According to r2SCAN meta-GGA, Zr3Pt3Sb4 (I-43d) has a computed lowest direct bandgap of 1.17 eV and a computed electronic band gap E_g with SOC included of 0.88 eV. According to r2SCAN meta-GGA, Rb2LaHgF8 (P-1) has a computed lowest direct bandgap of 1.28 eV and a computed electronic band gap E_g with SOC included of 0.88 eV. At the r2SCAN+rVV10 level, RbLaP2S6 (P21/c) shows a computed lowest direct bandgap of 3.20 eV. According to HSE06 hybrid DFT, NaCm(SeO4)2 (P-1) has a computed lowest direct bandgap of 5.57 eV and a computed electronic band gap E_g with SOC included of 4.86 eV.